Computed values

r²SCAN+D3(BJ) gives ordered In0.5Ga0.5At3 (C2) a lattice parameter along the a axis of 7.358 angstrom, a cell length b of 12.77 angstrom, a c of 7.396 angstrom, a mass per unit volume of 7.274 g/cm^3, a mean nearest-neighbour distance of 2.917 angstrom and a β angle of the conventional unit cell of 108.4 °.
DFT (PBEsol) gives Hg7S5Te2 (R3m) an elastic stiffness constant C44 of 11.31 GPa, a Poisson's ratio νH in the Hill approximation of 0.379, an isotropic aggregate VP of 3.019 km/s, a transverse wave speed cT in a polycrystalline solid of 1.333 km/s and a Debye temperature (elastic) of 147.8 K.
HSEsol predicts that LuZr4 (I4/m) (with the lattice vectors of ScZr4) has a computed energy band gap of 0.00 eV.
PET-OMAD-S (machine-learned potential) gives Zn4OTe3 (P-43m) (+1.5% biaxial strain in the (001) plane) (remark: without LO-TO splitting) a highest Γ-point phonon frequency of 338 cm-1.
DFT (PBEsol) gives ditungsten nitride (Pnnm) (with the lattice vectors of Nb2N) a room-temperature resistivity of 51.9 micro-ohm cm. Experimentally, unstrained W2N (β, Fm-3m) has a resistivity of 71 μΩ cm (298 K).
DFT-LDA gives ordered Ta0.5Nb2.5Ru (I4/mmm) (remark: doubtful: it includes the strain energy of another functional's geometry) a ΔH_mix relative to Ta3Ru (P4/mmm) and Nb3Ru (P4/mmm) of 6.362 meV/atom.
r2SCAN meta-GGA gives TaAu (P4/nmm) (+2.4% axial strain in the [100] direction) a c of 8.418 angstrom, a mass per unit volume of 17.70 g/cm^3, a mean nearest-neighbour distance of 2.860 angstrom, a shortest bond length from Au to its first coordination sphere of 2.860 angstrom, a largest Au–ligand distance in the first coordination shell of 2.996 angstrom and an average Poisson strain of -0.823 %.
BEEF-vdW gives ordered Zr0.5Ti0.5Se2 (P2/m) (remark: doubtful: it relaxed to a cell whose proportions differ from the given one's by over 8%) a density of states N(E) averaged over approximately EF ± 0.2 eV of 0.160 states/eV per atom.